[PET-OMAD-S (machine-learned potential)] Be3 Hg1 Te4 (P-43m, no. 215), +3% biaxial strain in the (110) plane: mean atomic volume = 26 Å^3/atom
[DFT-LDA] Cd3ZnS3Te (Pm): mean atomic volume = 25 Å^3/atom